Computed values

Q: What does vdW-DF-cx give for Pt_{Ti} (site 2 of 2) in Ni1 S6 Ti3 (R-3) (16.7% Pt doping)?
A: The average DOS within approximately ±0.4 eV of the Fermi level is 0.537 states/eV per atom.

Q: What does r²SCAN+rVV10 give for Ag_{Mg} in B4 Co4 Mg1 Sc1 (P4/mmm) (1 out of 4)?
A: The average DOS within approximately ±0.4 eV of the Fermi level is 0.346 states/eV per atom.

Q: What does PET-MAD-S 1.6 (machine-learned potential) give for Ga2AlB5N8 (R3m)?
A: The ΔEf is -0.84 eV per atom.

Q: What does DFT-HSE06 give for the (001) surface of Mg2C3 (Pnnm) (5.6 Å film)?
A: The mean nearest-neighbor separation is 1.643 Å, the film thickness measured between the outermost atomic centers is 3.760 Å and the minimum interatomic distance is 1.315 Å.

Q: What does PET-MAD-S 1.6 (machine-learned potential) give for Ge_{Si}^0 (site 2 of 10) in Ge1 Si10 Sn3 (Cm) (42-atom host supercell, chemical potentials taken from the elemental phases)?
A: The formation enthalpy is -0.08 eV.

Task: estimate the revTPSS result for V_{Pb}^0 (site 3 of 4) in Pb4 S7 Sn3 (Cm) (42-atom host supercell, chemical potentials taken from the elemental phases) (remark: doubtful: it includes the strain energy of another functional's geometry).
Answer: formation enthalpy 1.70 eV

Q: What does MACE-MPA-0 (machine-learned potential) give for a neutral K interstitial in CsKSiH6 (F-43m) (72-atom cell, from the pure elements)?
A: The formation enthalpy is -0.26 eV.

Q: What does DFT-PBEsol give for Sn_{Fe} in B2 FeSi (25% Sn doping)?
A: The average DOS within approximately ±0.4 eV of the Fermi level is 0.677 states/eV per atom.